Computed values

At the rev-vdW-DF2 level, atomic F on TaSi₂(101̄2), Si termination, precovered by 19.6 F per nm² (simulation cell of 1.53 nm² in the surface plane) (remark: the surface itself rearranges; the layer rearranges into a lower form than its reference; the layer has a lower arrangement that the search missed; may include a further rebuilding of the surface) shows a shortest F-Si distance (adsorbate F, surface Si) of 1.60 Å.